First-principles data

r2SCAN predicts that Th4Ge3N2(20-3) (space group #12) has a work function of 3.6 eV.

r2SCAN gives RbMg4As3 (space group P4/mmm) a bulk modulus of 29 GPa.

r2SCAN gives ScAl3N4 (space group #38) a magnetic moment of 0.0 μB/atom.

r2SCAN+rVV10 predicts that the (100) surface of Zr4Ir (space group I4/m) has a surface energy of 1.9 J/m2.

r2SCAN+rVV10 predicts that TlBiTe2 (space group #166) has a magnetic moment of 0.0 μB/atom.

AFQMC on cohesion (with the RPA's size correction) gives YBi(BO3)2 (space group #148) a cohesive energy by AFQMC of 6.226 eV per atom and a share of the cohesive energy that comes from correlation of 33 %.

r2SCAN+DMFT at 600 K with a fixed double counting, paramagnetic predicts that TiNiAs (space group #62) has a paramagnet's gap by DMFT of 0.0 eV, a mass enhancement by DMFT of 1.30, an electronic heat capacity coefficient γ by DMFT, per formula unit of 5.2 mJ/(mol K²), a largest instantaneous local moment along one axis by DMFT of 1.60 μB and a paramagnet's largest lasting local moment along one axis by DMFT of 0.20 μB.

r2SCAN gives wurtzite GaN (space group #186) a magnetic moment of 0.0 μB/atom.

r2SCAN predicts that the (201) surface of PbZrF6 (space group Cmme) has an ionization potential of 8.5 eV.

r2SCAN predicts that Zr3NiO(010) (space group #63) (no spin) has a work function of 3.5 eV.

r2SCAN+rVV10 predicts that Sn5Se6 (space group C2/m) has a magnetic moment of 0.0 μB/atom.

r2SCAN+U predicts that LiNi3AlO5 (space group Cm) has a bulk modulus of 189 GPa.